DFT results

BeCdSe2 (I-42d) / GGA-PBEsol / lowest zone-centre optic mode frequency (negative when imaginary) 57.75 1/cm
Rh2ZnGe (Fm-3m), (110) surface, 8.4 Å film / GGA-PBEsol / surface energy per unit area 1.43 J m⁻²
(10-10)-oriented AlAu2Zr surface (P6_3/mmc), film thickness 3.8 Å / MS-B86bl / calculated E_gap 0.00 eV
CrMo8W2 (C2/m) / GGA-PBEsol / volume 15.1 Å^3/atom
Cs2GeSe4 (P-1), neutral V_Cs center (site 1 of 2), cell size N_atoms = 28 / HSE06 / calculated E_LUMO − E_HOMO 0.000 eV
AlGaIn2P3Sb (Pm) / GGA-PBEsol / formation energy per atom -0.24 eV atom⁻¹
HgMgTe4Zn2 (P3m1), neutral V_Zn center (site 1 of 2), 32-atom cell, μi = μi(pure element) / LDA (remark: doubtful) / ΔEf 1.93 eV
Sc2Sb2S3Se3 (R3m) / v2-sregTM / calculated largest spacing between adjacent energy levels near the Fermi level 1.369 eV / calculated E_LUMO − E_HOMO 1.369 eV
tetragonal OSn, Tl_Sn center, sublattice concentration 1/16 / HSE06 (remark: doubtful: it includes the strain energy of another functional's geometry) / energy of substitution 0.67 eV
AgLaSeTe (R-3m), Bi_Se center, sublattice concentration 1/8 / HSE06 / calculated largest spacing between adjacent energy levels near the Fermi level 0.733 eV / calculated E_LUMO − E_HOMO 0.557 eV / total magnetization of the cell 1 μ_B / largest atomic spin magnetic moment 0.319 μ_B
(010)-oriented FeGe4La2 surface (Amm2), film thickness 8.7 Å / HSE06 / net magnetic moment μ 0.29 μB per atom
CoPd3Si4Zr2 (C222) / PET-OMat-S (machine-learned potential) / formation energy per atom -0.78 eV atom⁻¹
Nb7P8Ta (Amm2), neutral Ta_Nb center (site 2 of 5), 32-atom cell, μi = μi(pure element) / HSE06 (remark: doubtful: it includes the strain energy of another functional's geometry) / ΔEf 0.17 eV
(010)-oriented N2OTi2 surface (Cmc2_1), film thickness 6.0 Å / HSE06 / calculated E_gap 3.36 eV
6H-perovskite Ba3LaO9Ru2, neutral Ag_i center, cell size N_atoms = 30 / HSE06 (remark: doubtful: the run may have ended in a false, metastable or unconverged electronic or spin state) / calculated largest spacing between adjacent energy levels near the Fermi level 0.692 eV / calculated E_LUMO − E_HOMO 0.000 eV
NaO (P63/mmc), (11-20) surface, 9.2 Å film / HSE06 / nearest-neighbor distance averaged over all atoms 1.898 Å / slab thickness between the outermost nuclei 7.636 Å / minimum nearest-neighbour distance 1.506 Å
Pt3Pd2Cu (P-3m1), (10-10) surface, 9.4 Å film / MACE-MPA-0 (machine-learned potential) / surface energy per unit area 1.81 J m⁻²
AgLa5Mg4 (P4/mmm), Li_Ag center, sublattice concentration 1/4 / PET-OMat-S (machine-learned potential) / energy of substitution 0.77 eV
AgPd2V (P4/mmm), Cu_Pd center, sublattice concentration 1/16 / rVV10 (remark: doubtful: it includes the strain energy of another functional's geometry) / energy of substitution 0.53 eV
(110)-oriented δ-AlLiO2 surface, film thickness 5.5 Å / r²SCAN / valence band maximum below the vacuum level 6.20 eV
W2Mo2Ir3Pt (Pmm2) / r2SCAN+SOC / density of states within about 0.4 eV of the Fermi energy 0.553 states/eV per atom
GaNSc2Zr (P4/mmm), neutral V_Zr center, cell size N_atoms = 30 / mBEEF / density of states within about 0.4 eV of the Fermi energy 0.483 states/eV per atom
(11-20)-oriented AgInSe2 surface (P3m1), film thickness 8.6 Å / LDA (remark: doubtful: it includes the strain energy of another functional's geometry) / surface energy per unit area 0.29 J m⁻²
Ni2AgZnF8 (Cmmm), neutral Ag-on-Ni antisite, 24-atom cell, from the pure elements / GGA-PBEsol (remark: not the ground state) / ΔEf 1.63 eV